According to rVV10, trigonal GeS3Se7Zr4 (P3m1) (cell parameters taken from HfZr4S3Se7) has a wavenumber of the lowest-lying optical phonon at the Brillouin zone centre (negative if imaginary) of 13.00 cm^-1.